With HSE06 on r2SCAN geometries, we obtain for a Ga atom (bonded to 5 O; 3.91 Å from the defect) at an O vacancy holding one H (charge +1; as H on metal; the missing O was bonded to 1 In, 1 Ga and 2 Zn; nearest metals Ga at 1.9 Å, Zn at 2.1 Å, Zn at 2.5 Å, In at 2.6 Å and Ga at 3.5 Å) in InGaZnO₄ (amorphous, quench rate = 3 K/ps) (remark: such values missed their lab check; a learned potential made the glass) a ⁷¹Ga quadrupolar coupling constant C_Q of 19.2 MHz.